At the Vashishta (force field) level, O2Si in Ima2, #46 (shear strain of +3% between the [001] and [100] directions) shows an E_strain of 0.631 meV per atom and a shear stress σs of 0.394 GPa.
At the PET-OMat-S (machine-learned potential) level, NbO8TiV2 in Pm, #6 (shear strain of +4.5% between the [010] and [100] directions) (remark: doubtful) shows an E_strain of 2.430 meV per atom and a shear stress σs of 0.966 GPa.
At the PET-MAD-S 1.6 (machine-learned potential) level, HfNbO4 in P-4m2, #115 (-1% isotropic strain within the (001) plane) shows an E_strain of 3.953 meV per atom and an average in-plane stress (σxx + σyy)/2 (tensile > 0) of -5.966 GPa.
At the CHGNet 0.3.0+D3(BJ) (machine-learned potential) level, Al2As2GaP in P3m1, #156 (+2.25% isotropic strain within the (0001) plane) shows an E_strain of 4.691 meV per atom and an average in-plane stress (σxx + σyy)/2 (tensile > 0) of 1.176 GPa.
According to DFT (LDA), ordered Mo0.25W0.75S2 in R3m, #160 (-2.25% isotropic strain within the (0001) plane) has an E_strain of 17.68 meV per atom and an average in-plane stress (σxx + σyy)/2 (tensile > 0) of -7.717 GPa.
According to MACE-MPA-0 (machine-learned potential), Al2As2CoFe in R-3m, #166 (+1% isotropic strain within the (11-20) plane) has an E_strain of 1.092 meV per atom and an average in-plane stress (σxx + σyy)/2 (tensile > 0) of 1.132 GPa.
At the CHGNet 0.3.0 (machine-learned potential) level, Mn3Fe3Ge2 in P-6m2 (-4.5% uniaxial strain along [0001]) shows an E_strain of 7.803 meV per atom and a uniaxial normal stress (compression negative) of -4.632 GPa.
At the DFT (PBEsol) level, Mn4GaAlB4 in Cmmm (+2% biaxial strain in the (010) plane) (remark: doubtful) shows an E_strain of 8.457 meV per atom.
At the DFT (PBEsol) level, LuO3Sc in P3m1, #156 (under uniaxial strain of -3% in the [1-100] direction, other dimensions fixed) (remark: doubtful) shows an E_strain of 10.30 meV per atom.
According to PET-MAD-S 1.6 (machine-learned potential), cubic BaO3Ti in Pm-3m, #221 (-2.4% isotropic strain within the (001) plane) has an E_strain of 16.51 meV per atom and an average in-plane stress (σxx + σyy)/2 (tensile > 0) of -9.021 GPa.
At the PET-OMat-S (machine-learned potential) level, Sc4IrPtGa2 in R-3m (-0.8% biaxial strain in the (0001) plane) shows an E_strain of 1.413 meV per atom and an average in-plane stress (σxx + σyy)/2 (tensile > 0) of -1.574 GPa.
At the DFT (PBE) level, a sheet of VReSe2S2 (-1% uniaxial strain in its plane, at right angles to a shortest lattice vector) shows an E_strain of 1.089 meV per atom and a uniaxial membrane stress (negative in compression) of -1.117 N/m.
According to PET-OMat-S (machine-learned potential), Fe2Mn in Fmmm, #69 (-1.5% isotropic strain within the (001) plane) has an E_strain of 5.697 meV per atom and an average in-plane stress (σxx + σyy)/2 (tensile > 0) of -5.574 GPa.
At the PET-MAD-S 1.6 (machine-learned potential) level, CHfN5Ti5 in Cm, #8 (uniaxial strain ∥ [100]: +0.5%) shows an E_strain of 0.347 meV per atom and a uniaxial normal stress (compression negative) of 2.178 GPa.
At the PET-OMat-S+D3(BJ) (machine-learned potential) level, ordered In0.5Ga0.5As in Cm, #8 (uniaxial strain ∥ [010]: +2.4%) shows an E_strain of 3.609 meV per atom and a uniaxial normal stress (compression negative) of 1.843 GPa.
According to MACE-MPA-0 (machine-learned potential), AgAlCo in I4mm, #107 ((001) in-plane biaxial strain of +4.5%, no out-of-plane cell relaxation) has an E_strain of 37.15 meV per atom and an average in-plane stress (σxx + σyy)/2 (tensile > 0) of 8.209 GPa.